Simulation summary

When Ge2SnS2Te [I4/mmm] is calculated with PET-MAD-S 1.6 (machine-learned potential), the lowest optical phonon frequency at Γ (imaginary shown as negative) is -139.8 cm⁻¹.
We ran MACE-MPA-0 (machine-learned potential) on Mn2Co3In [P-3m1] and found that its lowest optical phonon frequency at Γ (imaginary shown as negative) is 80.40 cm⁻¹.